Simulation summary

one additional O atom incorporated in an amorphous Ru50Ti50 matrix, ensemble average over cells; DFT (r2SCAN) (remark: not checked against measurements; a learned potential made the glass); zero-point correction to the solution energy at the most stable site (from triplet O2 gas) 0.03 eV; zero-point correction to the activation energy of permeation (from triplet O2 gas) 0.01 eV; ZPE correction to the diffusion activation energy -0.02 eV